Computed values

| Crystal | Space group | Method | Remark | Mean electron effective mass [m_e] |
|---|---|---|---|---|
| NaCa₂TaO₅ | Immm | PBEsol | - | 1.57 |
| Cs₄SnPbSb₄ | I222 | rev-vdW-DF2 | doubtful: the gap is so narrow that the bands may be inverted | 2.01 |
| AgCuAl₂Se₄ | I4̄ | PBEsol | - | 0.11 |
| CaSc2SnO6 | R3 | PBEsol | - | 0.57 |
| ZnIn₂Cl₄ | C2/m | LDA | - | 0.56 |
| TiP2O6F2 | P-3 | MS1 | doubtful | 2.00 |
| Ge7Si3 | R3m | r2SCAN+SOC | - | 0.23 |
| InAlMo₂O₈ | P3̄m1 | vdW-DF2 | doubtful | 2.57 |